First-principles data

Q: What does GGA-PBE give for In$_{2}$Al$_{3}$N$_{5}$ (space group R$\bar{3}$m, No. 166)?
A: The lattice constant a is 3.057 Å, the lattice constant c is 38.00 Å, the density is 6.164 g/cm³, the mean distance to the nearest neighbour is 2.130 Å, the shortest distance from N to its first shell of neighbours is 2.083 Å and the longest distance from N to its first shell of neighbours is 2.300 Å.

Task: estimate the GGA-PBE result for Ni$_{4}$Hg$_{3}$Sn$_{3}$ (space group P2/m, No. 10) (under biaxial strain of +0.75% in the (001) plane).
Answer: lattice constant a 5.418 Å, lattice constant b 4.483 Å, lattice constant c 7.656 Å, density 10.65 g/cm³, mean distance to the nearest neighbour 2.672 Å and shortest distance from Ni to its first shell of neighbours 2.655 Å

Task: estimate the GGA-PBE result for Sc2InAlN4 (space group P2/m).
Answer: lattice constant a 5.399 Å, lattice constant b 3.184 Å, lattice constant c 5.513 Å, density 5.350 g/cm³, mean distance to the nearest neighbour 2.195 Å and β of the conventional cell 109.6 °

Q: What does GGA-PBEsol give for BaCaAu2Si2 (space group Pmm2)?
A: The lattice constant a is 4.237 Å, the lattice constant b is 4.614 Å, the lattice constant c is 7.439 Å, the density is 7.164 g/cm³, the mean distance to the nearest neighbour is 2.728 Å and the shortest distance from Ca to its first shell of neighbours is 3.311 Å.

Task: estimate the GGA-PBE result for Zr$_{2}$Ti$_{2}$Si$_{3}$Ge (space group Pm, No. 6) (under biaxial strain of +2.4% in the (100) plane).
Answer: lattice constant a 5.166 Å, lattice constant b 3.797 Å, lattice constant c 7.572 Å, density 5.234 g/cm³, mean distance to the nearest neighbour 2.589 Å and shortest distance from Si to its first shell of neighbours 2.464 Å

Q: What does GGA-PBE give for PbZrO$_{2}$Se (space group P4/mmm, No. 123)?
A: The lattice constant a is 4.177 Å, the lattice constant c is 5.529 Å, the density is 7.049 g/cm³ and the mean distance to the nearest neighbour is 2.397 Å.

Q: What does GGA-PBE give for HfMoWTiO8 (space group Pmmm)?
A: The lattice constant a is 3.011 Å, the lattice constant b is 6.749 Å, the lattice constant c is 6.916 Å, the density is 7.491 g/cm³, the mean distance to the nearest neighbour is 2.018 Å and the shortest distance from Mo to its first shell of neighbours is 2.054 Å.

Task: estimate the PBE+D3(BJ) result for NbWS$_{3}$Se (space group P3m1, No. 156) (under biaxial strain of +2% in the (0001) plane).
Answer: lattice constant a 3.315 Å, lattice constant c 12.12 Å, density 6.505 g/cm³, mean distance to the nearest neighbour 2.470 Å, shortest distance from S to its first shell of neighbours 2.444 Å and longest distance from S to its first shell of neighbours 2.450 Å